Calculated properties

We ran DFT-r2SCAN on rhombohedral KGdO2 (R-3m, #166) and found that its largest spin moment on one atom is 6.924 μB. When monoclinic OsRbCsO2F4 (Cm, #8) (-3% biaxial strain in the (001) plane) is calculated with DFT-PBEsol (remark: doubtful), the static permittivity is 8.5. When cubic PdOsAs (F-43m, #216) is calculated with SOGGA, the elastic constant C44 is 72.57 GPa, the Poisson's ratio (Hill average) is 0.334, the longitudinal speed of sound in a polycrystal is 5.142 km/s, the transverse speed of sound in a polycrystal is 2.569 km/s and the elastic Debye temperature is 343.4 K. We ran DFT-PBEsol on monoclinic Zr2In2Ag2Te3Se3 (Pm, #6) and found that its shear modulus (Hill average) is 17.46 GPa, its Young's modulus (Hill average) is 44.64 GPa, its highest zone-centre vibration of the computed cell is 221.4 cm⁻¹, its energy of mixing from AgInZrTe3 and AgInZrSe3 in the P21/m structure is 31.63 meV/atom, its Poisson's ratio (Hill average) is 0.278 and its longitudinal speed of sound in a polycrystal is 2.952 km/s. We ran PET-OMAD-S (machine-learned potential) on hexagonal SnCuNb (P63/mmc, #194) and found that its volume is 16.6 Å³/atom. When cubic NiNbGe (F-43m, #216) (on the lattice of NbNiSn) is calculated with TM, the density of states within about 0.2 eV of the Fermi level is 1.101 states/eV per atom, the mean Fermi velocity is 2.604 10⁵ m/s and the largest spin moment on one atom is 0.000 μB. When cubic OsLaRa2O6 (Fm-3m, #225) is calculated with DFT-PBEsol (remark: not the ground state), the density of states within about 0.2 eV of the Fermi level is 0.259 states/eV per atom, the spin polarisation near the Fermi level is 51.75 % and the largest spin moment on one atom is 1.406 μB. When tetragonal Al4PtIr3 (P4/mmm, #123) is calculated with PET-OMAD-S (machine-learned potential), the elastic constant C44 is 109.5 GPa, the Poisson's ratio (Hill average) is 0.332, the longitudinal speed of sound in a polycrystal is 4.875 km/s, the transverse speed of sound in a polycrystal is 2.445 km/s and the elastic Debye temperature is 341.6 K. We ran DFT-PBEsol on tetragonal Nb2Si (I4/mcm, #140) and found that its lowest optical phonon at the zone centre (negative if imaginary) is 139.4 cm⁻¹. We ran AM05 on rhombohedral Ta5Si (R-3m, #166) and found that its density of states within about 0.2 eV of the Fermi level is 0.798 states/eV per atom. We ran DD-PBE0+SOC on tetragonal In2Pb2O5 (P4/mmm, #123) (on the lattice of Ba2In2O5) and found that its calculated band gap is 1.65 eV. We ran PET-OMAD-S (machine-learned potential) on tetragonal AgCa4 (I4/m, #87) and found that its volume is 33.9 Å³/atom.